Computed values

MgZnSe2 in R-3m / PET-MAD-S 1.6 (machine-learned potential) / volume 19.7 Å³ per atom